Simulation summary

Within LAK, monoclinic W2Mo2NbCrC6 (Cm, monoclinic) (under biaxial strain of -2.4% in the (001) plane) is found to have a calculated band gap of 0.00 eV.
Pd8Sn3 (C2/m) was studied in MS0, where its calculated band gap equals 0.00 eV.
Within HSE03, rhombohedral tungsten dinitride (R-3m, rhombohedral) is found to have a calculated band gap of 0.00 eV.
Within DD-r2SCANH, monoclinic C8H6S2 (P2_1/c, monoclinic) (-0.75% uniaxial strain parallel to [001]) is found to have a calculated band gap of 4.76 eV.
cubic caesium lead bromide (Pm-3m, cubic) (+1% uniaxial strain parallel to [110]) was studied in r2SCAN, where its calculated band gap equals 2.04 eV.
VN4 (P-1) was studied in r2SCAN+D3(BJ) (remark: not the ground state), where its calculated band gap equals 0.00 eV.
monoclinic Pt5CoCu4Bi2 (Cm, monoclinic) was studied in PBEsol, where its calculated band gap equals 0.00 eV.
Pb2GeHgTe4 (Cmmm) was studied in PBEsol, where its calculated band gap equals 0.00 eV.
Cd2Al2O4Se (P-3m1) was studied in HSE06+D3(BJ), where its calculated band gap equals 0.00 eV.
Within r2SCAN, Ag2HgPbS2Te2 (C2) is found to have a calculated band gap of 0.00 eV.
Within HSE06, orthorhombic MgSc2O4 (Cmce, orthorhombic) is found to have a calculated band gap of 5.20 eV.
rhombohedral Al6BAs7 (R3m, rhombohedral) was studied in HSE06, where its calculated band gap equals 1.09 eV.
Within HSE06+D3, SnBr3 (R-3) is found to have a calculated band gap of 3.29 eV.
Within r2SCAN-L, Hf5In3 (Cmmm) is found to have a calculated band gap of 0.00 eV.
tetragonal Sr4Rh2Au2CN (I4/mmm, tetragonal) was studied in HSE06, where its calculated band gap equals 0.00 eV.
Within HSE06, cubic Ag2HfSO6 (Fm-3m, cubic) (under 5 GPa) is found to have a calculated band gap of 3.95 eV.